Calculated properties

We ran r²SCAN+rVV10 on the band of the antisymmetric P-H stretch of PH2 bonded to Ge (one mode per cell) at the reacting site after the step PH3(g) → PH2* + H* (at the two atoms of one dimer (bare Ge and bare Ge)) on bare silicon (001) surface with a 2×1 reconstruction (cell covering 2.4 square nanometres) (remark: the product may have lower forms) and found that its mean length of the bonds involved in the stretch is 1.424 Å and its longitudinal Cartesian force constant between the bonded atoms is 19.6 eV/Å².
We ran PBEsol on the band of the O-H stretch of weakly hydrogen-bonded OH bonded to Si (one mode per cell) at the reacting site before the step O-H* + Si(nPr)Cl3 → O-Si(nPr)Cl2* + HCl on α-cristobalite SiO2(101) with a single-silanol density of 4.9 nm⁻² (cell covering 1.6 square nanometres) and found that its mean length of the bonds involved in the stretch is 0.985 Å.
When the band of the antisymmetric Mo-F stretch of F bonded to Mo (mixed with the wag of NH2 bonded to Si; motion of the slab's own bonds; 5 modes per cell) at the reacting site before the step N-MoF5* + NH3 → N-MoF4(NH2)* + HF (earlier: MoF6 binds at N-H and loses F as HF; one surface proton had also moved) on β-phase Si3N4 (0001) surface with areal densities of 6.0 NH2/nm² and 6.0 NH/nm² (cell covering 1.5 square nanometres) is calculated with rev-vdW-DF2, the mean length of the bonds involved in the stretch is 1.912 Å.
We ran rev-vdW-DF2 on the band of the N-C stretch of CH3 bonded to N (mixed with the skeletal bend at Hf bonded to Ge and three N; N-C stretch of CH2 bonded to C and N; the higher in wavenumber of 2 such; one mode per cell) at the reacting site after the step Ge-H* + Hf(NEtMe)4 → Ge-Hf(NEtMe)3* + HNEtMe on Ge(100)-(2×1), with one H on each dimer atom (1.3 nm² cell) (remark: the product may have lower forms) and found that its mean length of the bonds involved in the stretch is 1.457 Å.
When the band of the Si-O stretch of O bonded to Hf and Si (one mode per cell) at the reacting site after the step O-H* + SiMe2(NMe2)2 → O-SiMe2(NMe2)* + HNMe2 on hydroxylated (-111) surface of monoclinic HfO2 with 2.3 terminal OH/nm² and 2.3 bridging OH/nm² (cell covering 1.3 square nanometres) is calculated with r²SCAN+rVV10 (remark: the product may have lower forms), the mean length of the bonds involved in the stretch is 1.625 Å, the longitudinal Cartesian force constant between the bonded atoms is 25.8 eV/Å² and the contribution of the assigned motion to the band is 69 %.
When the band of the antisymmetric Mo-F stretch of F bonded to Mo and Ru (one mode per cell) at the reacting site after the step MoF6 → MoF5* + F* on bare ruthenium (0001) substrate (cell covering 1.0 square nanometres) is calculated with r²SCAN+rVV10 (remark: the product may have lower forms), the mean length of the bonds involved in the stretch is 1.992 Å, the longitudinal Cartesian force constant between the bonded atoms is 10.4 eV/Å² and the contribution of the assigned motion to the band is 76 %.
When the band of the symmetric N-H stretch of weakly hydrogen-bonded NH2 bonded to Al (6 modes per cell) on AlN(0001) with 0.75 ML NH2 and 0.25 ML NH3 on the top-layer Al atoms (cell covering 1.0 square nanometres) is calculated with PBEsol (remark: the slab has an unscreened polarization field), the mean length of the bonds involved in the stretch is 1.025 Å.
We ran rev-vdW-DF2 on the band of the Mo-O stretch of O bonded to Mo (one mode per cell) at the reacting site after the step O-H* + MoOCl4 → O-MoOCl3* + HCl on hydroxylated α-Al2O3(0001) with a bridging OH density of 15.3 nm⁻² (cell covering 1.4 square nanometres) (remark: the product may have lower forms) and found that its mean length of the bonds involved in the stretch is 1.681 Å.
When the band of the O-H stretch of OH bonded to Zn (4 modes per cell) on OH-covered wurtzite ZnO(10-10) with 3.0 terminal OH nm⁻², 3.0 bridging OH nm⁻² and 3.0 H2O nm⁻² (cell covering 1.3 square nanometres) is calculated with rev-vdW-DF2, the mean length of the bonds involved in the stretch is 0.972 Å.